First-principles data

When the (010) surface plane of orthorhombic indium aluminum nitride (InAlN2) (Pmc21, no. 26) (film thickness 5.8 Å) is calculated with PBEsol, the mean distance to the nearest neighbour is 1.918 Å, the distance between the film's outermost nuclei is 3.618 Å and the shortest distance between two atoms is 1.867 Å. We ran PBEsol on a sheet of In3Ga3S3TeSe2 and found that its mean distance to the nearest neighbour is 2.507 Å, its height between the outermost atoms is 5.141 Å, its lattice constant a is 6.656 Å, its mean distance from Se to its 3 nearest neighbours is 2.468 Å and its mean distance from Te to its 3 nearest neighbours is 2.653 Å. When the (111) surface of AuIn2 (Fm-3m) (7.7 Å film) is calculated with PBE, the mean distance to the nearest neighbour is 2.899 Å, the distance between the film's outermost nuclei is 5.895 Å and the shortest distance between two atoms is 2.891 Å. When the (100) surface plane of tetragonal gallium aluminum arsenide (GaAl4As5) (I-4, no. 82) (film thickness 9.0 Å) is calculated with PBEsol, the mean distance to the nearest neighbour is 2.491 Å, the distance between the film's outermost nuclei is 7.915 Å and the shortest distance between two atoms is 2.443 Å. When the (001) rock-salt YAs surface (Fm-3m, no. 225) (film thickness 11.7 Å) is calculated with PBE, the mean distance to the nearest neighbour is 2.871 Å, the distance between the film's outermost nuclei is 8.887 Å and the shortest distance between two atoms is 2.827 Å. When the (010) monoclinic intermetallic Ru2PtNi surface (C2/m, no. 12) (film thickness 8.1 Å) is calculated with PBE, the mean distance to the nearest neighbour is 2.540 Å, the distance between the film's outermost nuclei is 6.644 Å and the shortest distance between two atoms is 2.502 Å. We ran PBE on the (100) surface of IrCo2Ni (P21/m) (15.4 Å film) and found that its mean distance to the nearest neighbour is 2.461 Å, its distance between the film's outermost nuclei is 14.00 Å and its shortest distance between two atoms is 2.333 Å. We ran PBEsol on the (100) surface plane of orthorhombic manganese indium boride (Mn2InB2) (Cmmm, no. 65) (film thickness 7.2 Å) (remark: doubtful) and found that its mean distance to the nearest neighbour is 2.042 Å, its distance between the film's outermost nuclei is 6.110 Å and its shortest distance between two atoms is 1.724 Å. We ran PBEsol on the (001) surface plane of orthorhombic cesium strontium bromide (CsSrBr3) (Pnma, no. 62) (film thickness 8.1 Å) and found that its mean distance to the nearest neighbour is 3.055 Å, its distance between the film's outermost nuclei is 6.904 Å and its shortest distance between two atoms is 2.890 Å. When the (100) tetragonal intermetallic NbNiAl2 surface (I-4m2, no. 119) (film thickness 3.8 Å) is calculated with PBE, the mean distance to the nearest neighbour is 2.538 Å, the distance between the film's outermost nuclei is 2.754 Å and the shortest distance between two atoms is 2.487 Å. When a two-dimensional (2D) nanosheet of monoclinic Hf2Se3Te (Cm, no. 8) (2-layer stack) is calculated with PBE+D3(BJ), the mean distance to the nearest neighbour is 2.700 Å, the height between the outermost atoms is 9.753 Å and the mean spacing of the layers is 6.301 Å. When the (001) MnP-type PdGe surface (film thickness 6.2 Å) is calculated with PBEsol, the mean distance to the nearest neighbour is 2.475 Å, the distance between the film's outermost nuclei is 5.008 Å and the shortest distance between two atoms is 2.468 Å.